Computed values

With RPBE, we obtain for a single Ru adatom on Ni(111) under 1.5% of biaxial compression a nearest Ni neighbor distance at the minimum-energy binding site of 2.35 Å, a z_ad − z_top(clean) at the lowest-energy site of 1.84 Å, a net Bader charge at the lowest-energy adsorption site of 0.07 e, an absolute Hirshfeld spin moment of the adatom at its most stable site of 2.46 Bohr magnetons and an energy in the hcp hollow less that in the fcc hollow of -0.017 eV.